Calculated properties

| crystal | space group | functional | lowest direct QP bandgap (QSGW incl. vertex correction) [eV] | QP energy gap at the vertex-corrected QSGW level [eV] |
|---|---|---|---|---|
| tetrafluoroethylene | P2₁/c, #14 | QSGW with the vertex | 9.90 | 9.90 |